Computed values

compound; case; theory; d_min(Cl–Rh), adsorbate Cl to surface Rh [Å]
atomic Cl adsorbed on Rh(111) precovered with 6.0 Cl per nm²; 1.01 nm² cell; rev-vdW-DF2; 2.37